Simulation summary

DFT-r2SCAN gives CaSc3O5 in Cmcm, No. 63 a net spin moment of 0.00 μ_B/atom.

Meep, on r2SCAN+U with the gap of HSE06 gives LuCu2O4 in I41/a, No. 88 an extinction ratio of the wire grid at 193 nm of 9.7 dB and a pass-axis transmittance of the wire grid at 193 nm of 41 %.

DFT-HSE06 predicts that Be5NiTe6 in P42/mmc, No. 131 has a calculated E_g of 1.38 eV.

PBEsol, with the gap widened to HSE06's gives BaCu2Se2 in I4/mmm, No. 139 an optical dielectric constant ε_∞ with the gap opened to match HSE06 of 11.0 and a static dielectric constant ε_0 with a scissor correction to the HSE06 gap of 38.6.

r2SCAN+rVV10 predicts that Ca3MgTe2Br4 in R3m, No. 160 has a formation energy from the elements of -1.95 eV per atom.

r2SCAN+rVV10 gives ZnHf4S8 in F-43m a net spin moment of 0.00 μ_B/atom.

DFT-HSE06 predicts that Zn2InPN4 in Pmn21, No. 31 has a mean atomic volume of 11.5 Å³/atom.

r2SCAN+rVV10 predicts that AlGe8Sb in R3m, No. 160 has a mean atomic volume of 23.9 Å³/atom.

r2SCAN+rVV10 gives V6SiAs in Pm-3 a theoretical density of 6.61 g/cc, a cohesive energy per atom of 5.21 eV per atom and a N(E_F) of 1.111 per eV per atom.

DFT-r2SCAN predicts that Ni7BeGe4 in Pm, No. 6 has a calculated E_g of 0.00 eV.

DFT-r2SCAN gives Cs2PbGe in P-42c a formation energy from the elements of -0.35 eV per atom.

DFT-r2SCAN gives Sn6Ge in P42/ncm, No. 138 a shear elastic modulus of 26 GPa and a Young's modulus of 64 GPa.

r2SCAN+rVV10 predicts that Sc10O6Se9 in P-1, No. 2 has a formation energy from the elements of -2.69 eV per atom.

DFT-r2SCAN predicts that L12 Fe3Pd in Pm-3m has a largest local moment of 3.09 μB, a μ_0M_s of 2.06 T, an absolute value of the spin polarization at E_F of 70 % and a ferromagnetic stabilization energy relative to the lowest competing magnetic order of 126 meV per magnetic atom.

DFT-r2SCAN predicts that Sr3Hg2H4 in I4/mmm, No. 139 has a width of the transparency window above the lowest plasmon of 0.00 eV, an energy width of the hyperbolic regime of 0.00 eV, a C*_ab of 9, a CIE L* of 70, an a* of 7 and a colour coordinate b* of 6.

r2SCAN+U+rVV10 gives Ca9MnO8(AsO4)2 in R-3m, No. 166 a shear elastic modulus of 57 GPa and a Young's modulus of 146 GPa.